{"compound": "polar orthorhombic (Pca21) Hf₀.₅Zr₀.₅O₂ with Mg on 3.12% of the cation sites and Ta on 6.25% of the cation sites", "system": "cell and ions relaxed to zero stress, single Zr₁₅Hf₁₄Ta₂MgO₆₄ SQS cell, single-domain state, 1 along the long axis, 3 along P measured from the fluorite phase", "method": "hybrid DFT (HSE06)", "remark": "not checked against measurements", "elastic constant C44 [GPa]": 92, "elastic constant C55 [GPa]": 83, "elastic constant C66 [GPa]": 123}
{"compound": "hafnon (hafnium silicate)", "system": "complex of Ti substituting for Hf and P substituting for Si, charge -3, spin 1, about C1 symmetry, nucleus: Ti with 7 O at 2.10 to 2.44 Å, part of the defect and with the most spin", "method": "hybrid DFT (HSE06)", "remark": "transition-metal guests' couplings missed their lab check; the orbital term is left out, and may be large", "axial ⁴⁷Ti hyperfine coupling b (A∥ = a + 2b) [MHz]": -4.73}
{"compound": "4H-silicon carbide", "system": "complex of Mg substituting for Si and Be substituting for Si, hh configuration (hexagonal Si site + hexagonal Si site), total magnetic moment 1 μB for q = -1 and 0 μB for q = -2, metastable configuration for q = -2", "method": "DD-r2SCAN", "remark": "the spin is unsure; from an extrapolated curve; such barriers missed their lab check, and real ones can be far lower", "classical capture barrier from the configuration-coordinate curves (electron capture at charge -1) [eV]": 1.73, "classical capture barrier from the configuration-coordinate curves (hole capture at charge -2) [eV]": 0.81}
{"compound": "amorphous In-Ga oxide (In:Ga = 1:1)", "system": "In atom (bonded to 6 O; 2.87 Å from the defect) at interstitial H (charge +1; as a hydroxyl; nearest metals Ga at 2.3 Å, Ga at 2.4 Å, Ga at 2.7 Å, Ga at 2.8 Å and In at 2.9 Å)", "method": "DFT (r2SCAN)", "remark": "not checked against measurements; a learned potential made the glass; without the cell's charged background, about 0.2 eV higher per unit of positive charge; with the core hole its sign may differ", "initial-state In 1s binding-energy shift (relative to its element's mean in the defect-free film) [eV]": 0.34, "initial-state In 1s binding-energy shift (relative to the same atom without the defect) [eV]": 0.13}
{"compound": "intragranular diffusion of C in bulk Mo", "method": "r2SCAN+rVV10", "remark": "the same calculation in r2SCAN missed its lab check", "activation energy including any defect formation [eV]": 1.34}
{"compound": "Si/Ti-terminated (131) surface of C54-structured TiSi₂ containing one Hf-on-Si point defect at a depth of 0.5 Å", "system": "Hf relaxes to an off-site position, axes chosen so that a < b < c", "method": "RPBE on rescaled rev-vdW-DF2 geometries", "remark": "the same calculation in rev-vdW-DF2 missed its lab check on pure metals", "substitution energy (Hf taken from solid Hf, Si returned to solid Si) [eV]": 0.06, "segregation energy (from the like site 4.6 Å deep, negative if this site is favored) [eV]": -1.20}
{"compound": "CH₃N(C)CH₂C(CH₃)O + O → CH₃N(C)CH₂C(CH₂)O + OH reaction with all species adsorbed on Ni(111)", "method": "harmonic transition-state theory on r2SCAN+rVV10//rev-vdW-DF2", "remark": "the same calculation in rev-vdW-DF2 missed its lab check on barriers; the barrier may be too low, as DFT didn't follow the whole path", "log10 of the forward rate constant in s⁻¹ (200 °C, per site at unit coverages)": 7.5, "log10 of the forward rate constant in s⁻¹ (300 °C, per site at unit coverages)": 8.5, "log10 of the forward rate constant in s⁻¹ (400 °C, per site at unit coverages)": 9.2, "log10 of the backward rate constant in s⁻¹ (300 °C, per site at unit coverages)": 4.0}
{"compound": "VN/ZnO/VN stack in short circuit ((0001)-oriented wurtzite film, N-terminated (111) electrodes)", "system": "abrupt monodomain MFM stack, film of 8 cation layers, rs-VN strained to its lattice, layers numbered from tail to head of P", "method": "r2SCAN+rVV10", "remark": "not checked against measurements; an electrode reconstructed", "mean cation Bader charge in cation plane 1 [e]": 1.27, "mean cation Bader charge in cation plane 2 [e]": 1.27, "mean cation Bader charge in cation plane 3 [e]": 1.27, "mean cation Bader charge in cation plane 4 [e]": 1.27, "mean cation Bader charge in cation plane 5 [e]": 1.27, "mean cation Bader charge in cation plane 6 [e]": 1.27}
{"compound": "amorphous HfO2 with 6.7 F per nm²", "system": "C atom (bonded to 2 H and 2 C; one of 2 alike) of intact adsorbed Ru(EtCp)2, coverage 0.84 per nm²", "method": "PBEsol ΔSCF on r2SCAN+rVV10 geometries", "remark": "its lab check passed, but had no case like this; one small patch, and a learned potential made the glass; the surface is metastable, as it has a lower form", "core-level C 1s binding energy (from the vacuum level of the adsorbate-free surface, calibrated to one measured line) [eV]": 290.19}
{"compound": "reaction SiH3N(CH3)2* → N(CH3)2* + SiH3* on Si-terminated IrSi(011) (axes b < a < c) precovered with 7.6 Cl per nm²", "system": "simulation cell of 1.57 nm² in the surface plane", "method": "RPBE//rev-vdW-DF2", "remark": "the layer rearranges into a higher form than its reference, and a lower one may exist; it binds differently on the clean surface; the clean surface's value is doubtful", "energy of the transition state less that on the clean surface, both relative to the gas [eV]": 3.93}
{"compound": "amorphous In-Zn oxide (In:Zn = 2:1)", "system": "In atom (bonded to 5 O; to 6 O without the defect; 3.94 Å from the defect) at an O vacancy (charge +2; the missing O was bonded to 3 In and 1 Zn; nearest metals In at 2.3 Å, Zn at 2.4 Å, In at 2.7 Å, In at 2.8 Å and In at 3.0 Å)", "method": "LAK on r2SCAN geometries", "remark": "such values missed their lab check, which had only other elements; a learned potential made the glass; includes a lasting rearrangement of the glass", "quadrupole coupling C_Q of ¹¹⁵In [MHz]": 257}
{"compound": "entrance-channel complex of the gas-phase SiF₄ + (CH₃)₂NNH₂ → SiF₃NHN(CH₃)₂ + HF protolysis", "system": "multiplicity: singlet", "method": "ωB97X-D3(BJ)", "entropy at 298 K and 1 bar relative to the separated reactants [J/(mol K)]": -175.5, "total Hirshfeld charge on the first reactant's atoms [e]": -0.30}
{"compound": "clean Cu(111)", "system": "C atom (in C4FeO4; bonded to O and Fe, and to Cu of the surface; one of 2 alike) of reacted Fe(CO)5 (split into C4FeO4 (on Cu) and CO (on Cu)), θ = 1.14 nm⁻²", "method": "r2SCAN ΔSCF on r2SCAN+rVV10 geometries", "remark": "not checked against measurements; other products may be lower", "core-level C 1s binding-energy shift (relative to C bonded to O and Fe in gaseous Fe(CO)5, a mean over 5 such atoms, after adding the adsorbate-free surface's work function) [eV]": -3.30, "initial-state part of the C 1s shift (relative to C bonded to O and Fe in gaseous Fe(CO)5, a mean over 5 such atoms, after adding the adsorbate-free surface's work function) [eV]": -0.27, "final-state (screening) part of the C 1s shift (relative to C bonded to O and Fe in gaseous Fe(CO)5, a mean over 5 such atoms, after adding the adsorbate-free surface's work function) [eV]": -3.03}
{"compound": "acetic acid adsorbed on AlN(10-10), with one NH2 on each top Al and one H on each top N", "system": "coverage 1.08 per nm², reacted: split into C2H3O2 (unbound) and H (on N), 1 O-H bond opened", "method": "RPBE-D3//r2SCAN+rVV10", "remark": "not checked against measurements; other products may be lower", "reactive adsorption energy from the gas (negative if exothermic) [eV]": -1.17}
{"compound": "amorphous phase of In-Ga-Zn-O with 1:2:1 cation stoichiometry", "system": "H atom (neighbours Ga at 1.64 Å (which has 3 O), In at 2.35 Å (4 O); nearest O at 2.76 and 2.80 Å) at an O vacancy holding one H (charge +1; as H on metal; the missing O was bonded to 2 In and 1 Ga; nearest metals Ga at 1.9 Å, In at 2.3 Å, In at 2.3 Å, Zn at 3.0 Å and In at 3.7 Å)", "method": "LAK on r2SCAN geometries", "remark": "such values missed their lab check, which had only other elements; a learned potential made the glass", "quadrupole coupling C_Q of ²H [MHz]": 0.062, "field-gradient asymmetry η": 0.29}
{"compound": "(101) face of α-cristobalite (SiO₂) bearing 4.9 single silanols (≡Si–OH) per square nanometre", "system": "reaction Ge-O-H* + InMe3 → Ge-O-InMe2* + CH4 (next cycle's ligand exchange; following O-H* + GeCl4 → O-GeCl3* + HCl and then O-GeCl3* + H2O → O-GeCl2(OH)* + HCl and then O-GeCl2(OH)* + H2O → O-GeCl(OH)2* + HCl and then O-GeCl(OH)2* + H2O → O-Ge(OH)3* + HCl; the grafted Ge is bonded to one O of the surface), periodic cell with a 1.63 nm² cross section", "method": "HSE06-D3(BJ)//r2SCAN+rVV10", "calculated gap of the thin slab with its surface states (before the step) [eV]": 7.57, "highest occupied level of the slab (before the step, relative to vacuum) [eV]": -9.00, "lowest unoccupied level of the slab (before the step, relative to vacuum) [eV]": -1.44, "calculated gap of the thin slab with its surface states (at the transition state) [eV]": 5.44, "calculated gap of the thin slab with its surface states (after the step, with any gaseous product gone) [eV]": 5.67, "highest occupied level of the slab (after the step, with any gaseous product gone, relative to vacuum) [eV]": -7.35}
{"compound": "reaction Zr(CH3O)(MeCp)2(CH3)* → Zr(cyclo[C(CH2)CHCHCHCH])(CH3O)(MeCp)(CH3)* + H* on Al-terminated D023-ZrAl3(110)", "method": "r2SCAN+rVV10//rev-vdW-DF2", "remark": "this method puts whole depositions too far uphill", "reaction energy (each species adsorbed separately) [eV]": -0.02}
{"compound": "monoclinic zirconia", "system": "complex of Hf substituting for Zr and Ge substituting for Zr, charge +1, spin 1/2, about C1 symmetry, nucleus: Hf with 7 O at 2.02 to 2.26 Å, part of the defect, 2.13 Å from the atom with the most spin", "method": "hybrid DFT (HSE06)", "net spin on the atom (in its Voronoi cell) [electrons]": -0.014, "net s spin on the atom (in its PAW sphere) [electrons]": -0.001, "net p spin on the atom (in its PAW sphere) [electrons]": -0.001, "net d spin on the atom (in its PAW sphere) [electrons]": -0.013}
{"compound": "gaseous GaMe(NHMe)", "system": "name: methyl(methylamido)gallium", "method": "binary-encounter-Bethe (BEB) theory on G0W0 levels//ωB97X-D3(BJ)", "remark": "not checked against measurements", "electron-impact ionization rate coefficient (Maxwellian electrons, kT = 2 eV) [m³/s]": 6.7e-16, "electron-impact ionization rate coefficient (Maxwellian electrons, kT = 3 eV) [m³/s]": 4e-15, "electron-impact ionization rate coefficient (Maxwellian electrons, kT = 5 eV) [m³/s]": 2.1e-14, "electron-impact ionization rate coefficient (Maxwellian electrons, kT = 10 eV) [m³/s]": 9.5e-14}
{"compound": "bixbyite indium oxide", "space_group": "Ia3̄", "system": "Pd substituting for In, charge 0, spin 1/2, on the In site with 6 O at a mean 2.18 Å, about Ci symmetry, nucleus: O with 1 Pd at 2.06 Å and 3 In at 2.17 to 2.24 Å, 2.06 Å from the atom with the most spin, mean of 2 alike", "method": "PBEsol on HSE06 geometries", "isotropic ¹⁷O hyperfine coupling a [MHz]": -14.5, "axial ¹⁷O hyperfine coupling b (A∥ = a + 2b) [MHz]": -3.52, "quadrupole coupling eQVzz/h of ¹⁷O [MHz]": -4.18, "net spin on the atom (in its Voronoi cell) [electrons]": 0.020}
{"compound": "clean anatase TiO₂(101) surface", "system": "ordered monolayer of C6H6O (R-OH → RO* + H*, R = phenyl, H* on a surface anion), 2.58 molecules/nm², 1 per cell", "method": "rev-vdW-DF2", "remark": "not checked against measurements", "reaction energy per molecule (from the uncoated surface and the gas, negative if favourable) [eV]": -1.24, "reaction energy per area (from the uncoated surface and the gas, negative if favourable) [eV/nm²]": -3.2}
{"compound": "Cr at the coincidence heterointerface of Cu(111) on Si-terminated 3C-SiC(111)", "system": "optimal segregation site, A = 0.72 nm² per solute, coincidence lattice of 13:9 surface meshes, azimuthal rotation 13.9°, SiC strained by -1.4% and -1.4%", "method": "DFT (r2SCAN)", "remark": "an idealized interface, with no sites tried inside the SiC", "shortest Cr-C distance from the solute [Å]": 2.41, "shortest Cr-Cu distance from the solute [Å]": 2.54, "shortest Cr-Si distance from the solute [Å]": 2.55, "Bader charge of the Cr solute [e]": 0.79, "Hirshfeld magnetic moment of the Cr solute [μB]": 3.15, "Voronoi volume of the Cr solute [Å³]": 12.6}
{"compound": "zinc-blende InP", "space_group": "F-43m", "system": "Mg on In's site next to P on In's site, charge +1, Cs symmetry, local vibrational mode: the 10th highest of 12 found about its light atoms, in a phonon gap", "method": "DFT (r2SCAN)", "remark": "its lab check passed, but had no case like this; further local modes may be missing", "harmonic wavenumber [cm-1]": 203, "harmonic wavenumber (²⁶Mg in place of ²⁴Mg at the defect's Mg) [cm-1]": 201}
{"compound": "adsorbate-free amorphous InGaZnO₄", "system": "one impact of a neutral 25 eV Ar atom, normal incidence, impact line 1.57 Å from a Ga atom 1.9 Å below the top and 1.76 Å from an O atom 2.2 Å below the top, slab at 0 K", "method": "r2SCAN+rVV10 on r2SCAN geometries", "remark": "not checked against measurements; one trajectory, not a mean; a learned potential made the glass", "lasting energy change (of the relaxed slab holding the Ar and whatever left it, at rest, over the untouched slab and the free projectile) [eV]": 1.69}
{"compound": "single W adatom on the Al(111) surface alloy with 25 at.% Ag in the outermost layer", "method": "transition-state theory on RPBE", "remark": "not checked against measurements; the adatom is metastable, as it's lower once it enters or rearranges the surface; functionals disagree on its spin; the added element's arrangement is assumed; the prefactor is assumed, and may be tenfold off", "rate per path of exchange with a surface atom (25 °C) [s⁻¹]": 1.5e+07, "rate per path of exchange with a surface atom (100 °C) [s⁻¹]": 2.5e+08, "rate per path of exchange with a surface atom (250 °C) [s⁻¹]": 6.8e+09, "rate per path of exchange with a surface atom (400 °C) [s⁻¹]": 4.5e+10}
{"compound": "O interstitial near the Al₂O₃–Ge(001) interface", "system": "0.5 Å into the Ge from interface 2, the lower (001) face of Ge against Al2O3, bonded to 3 Ge at charge 0, bonded to 1 Al + 2 Ge at charge -2", "method": "TASK", "remark": "one site in one model; shallow levels aren't counted; includes a wider rearrangement of the stack; the defect moves or rebonds away from this site", "stable charge with the Fermi level at the VBM of Ge [e]": 0.00, "stable charge with the Fermi level at the CBM of Ge [e]": -1}
{"compound": "ZrCl₄ on clean TaC(100)", "system": "molecular adsorption, coverage 0.78 nm⁻²", "method": "rev-vdW-DF2", "remark": "the same calculation in r2SCAN+rVV10 missed its lab check", "adsorption energy (negative if bound) [eV]": -3.84}
{"compound": "amorphous phase of In-Ga-Zn-O with 1:1:4 cation stoichiometry", "system": "In atom (with a share of the trapped electrons; neighbours O at 2.15, 2.23, 2.29 and 2.31 Å; nearest metal Zn at 2.72 Å; 1.51 Å from the defect) at an O vacancy (charge 0; the missing O was bonded to 2 In and 2 Zn; nearest metals In at 1.5 Å, Zn at 1.8 Å, Zn at 2.2 Å, Ga at 3.0 Å and In at 3.1 Å)", "method": "r2SCAN ΔSCF", "remark": "not checked against measurements; a learned potential made the glass", "core-level In 3d binding-energy shift (relative to its element's mean in the defect-free film) [eV]": -0.61}
{"compound": "trinickel silicide", "space_group": "Pm3̄m", "system": "He in an interstitial position, at 1 bar He, assuming no compound formation", "method": "DFT (r2SCAN)", "remark": "not checked against measurements", "log10 of the solubility in He atoms per host atom (100 °C)": -76.0, "log10 of the solubility in He atoms per host atom (400 °C)": -44.8, "log10 of the solubility in He atoms per host atom (800 °C)": -30.4}
{"compound": "O₂(ads) → 2 O(ads) on Ru(0001) covered with 9.8 CO nm⁻²", "system": "simulation cell of 1.02 nm² in the surface plane", "method": "r2SCAN+rVV10//rev-vdW-DF2", "remark": "not checked against measurements", "reaction energy (each species adsorbed separately) [eV]": -3.44}
{"compound": "Si(100)-(2×1), with one H on each dimer atom", "system": "band of the bend of CH bonded to two C and Ru (the 5th highest in wavenumber of 5 such; one mode per cell) at the reacting site after the step Si-H* + Ru(EtCp)(dmpd) → Si-Ru(EtCp)* + Hdmpd (dmpd = 2,4-dimethylpentadienyl), 1.2 nm² cell", "method": "DFT (PBEsol)", "remark": "not checked against measurements; the product may have lower forms", "infrared intensity (per cell, field normal to the surface) [km/mol]": 5.3}
{"compound": "Pca2₁ Hf₀.₅Zr₀.₅O₂ with 12.5% Ti on the cation sites", "system": "in-plane cell vectors of the polar phase's (111) plane scaled by 0% biaxial strain, own orientation of lowest energy, one special quasi-random Hf₁₄Zr₁₄Ti₄O₆₄ cell", "method": "DFT (r2SCAN)", "remark": "not checked against measurements", "shortest edge of the pseudocubic cell [Å]": 5.001, "middle edge of the pseudocubic cell [Å]": 5.053, "longest edge of the pseudocubic cell [Å]": 5.272}